1. BaZn6Si2 (P4/mmm, No. 123), Ag atom occupying a Zn lattice site (12-fold site), 1 in every 24 substituted: HSE06 (remark: doubtful) density of states within about 0.4 eV of the Fermi level 0.202 states/eV per atom
2. Zr3Au2Zn4, thin (001)-oriented layer, thickness ≈ 14 Å, indexed as {10-11} in the underlying hexagonal cell, Mg substituted for the outermost Zn: HSE06 work function 3.66 eV
3. Ta5Mo (C2/m, No. 12), (100) surface, t_film = 4.9 Å: r2SCAN work function 3.70 eV
4. MgLu2TiO6 (R-3, No. 148), (11-20) surface, t_film = 10.9 Å: HISS (remark: doubtful: it includes the strain energy of another functional's geometry) surface energy 1.23 J/m2